DFT results

| formula | symmetry | system | theory | remark | calculated bandgap energy [eV] |
|---|---|---|---|---|---|
| Hf3MoSe5Te3 | P3m1 | - | HSE06 hybrid DFT | - | 0.00 |
| Na2Cd2F4BrCl | I4mm | - | r2SCAN meta-GGA | - | 3.39 |
| Cd4Se3Te | P3m1 | - | r2SCAN meta-GGA | - | 0.56 |
| TaNbW2 | P2/m | - | HSE06 hybrid DFT | - | 0.00 |
| MoGeSi | F222 | at the lattice parameters of TiGeSi | HISS | doubtful | 0.21 |
| NiIn2 | Fm-3m | ε_biax = +2% in the (001) plane, all other strains zero | HSE06 hybrid DFT | - | 0.00 |
| ScHfRuPt | F-43m | at the lattice parameters of ScHfRuCo | HISS+SOC | - | 0.00 |
| HgMg3S2Se2 | Pmm2 | - | r2SCAN meta-GGA | - | 1.84 |
| MnNi5 | Cmmm | [100]–[010] shear strain: +1.12% | optB86b-vdW | - | 0.00 |
| SNF | P-421c | - | HSE06+D3(BJ) | - | 4.91 |
| Pd7Cd | Fm-3m | uniaxially strained by +2.4% along [110] | r2SCAN+D3(BJ) | - | 0.00 |
| KMgPCl6 | P312 | ε_biax = +2.4% in the (10-10) plane | vdW-DF3-opt1 | - | 3.12 |